Calculated properties

According to PBE+D4, the (11-20) surface of wurtzite GaAs (P63mc) (6.0 Å thin film) has an ionization potential of 5.28 eV. In the lab, GaAs (phase not stated) shows an ionisation energy of 5.47 eV (photothreshold).